Simulation summary

Q: What does HSE give for Ba2AlSbO6 (Fm-3m, no. 225)?
A: The mean electron effective mass is 0.28 electron masses.